Calculated properties

coherent epitaxial Si0.5Ge0.5 film on Si(001), Ge vacancy (charge -1; spin moment 1 μB; 3.5 Å into the Si0.5Ge0.5 from the interface; nearest its centre are Si at 1.9 Å, Si at 2.0 Å and Ge at 2.0 Å) in a stack by PBEsol on HSE06 geometries (remark: atoms' shifts narrowly missed their lab check; one small model of the interface) -> defect-induced initial-state Ge 2p core-level shift for one atom 3.7 Å from the defect center -0.24 eV, defect-induced initial-state Ge 2p binding-energy shift averaged over 3 atoms 3.8 Å from the defect center -0.24 eV, defect-induced initial-state Si 2p core-level shift for one atom 3.8 Å from the defect center -0.25 eV, defect-induced initial-state Si 2p core-level shift for one atom 3.9 Å from the defect center -0.33 eV, defect-induced initial-state Ge 2p binding-energy shift averaged over 2 atoms 3.9 Å from the defect center -0.31 eV, defect-induced initial-state Si 2p core-level shift for one atom 4.0 Å from the defect center -0.35 eV